{"formula": "YAgW2O8", "sg": "C2/m", "xc": "DFT (r2SCAN)", "computed Kane energy EP of the lowest direct interband transition [eV]": 0.02}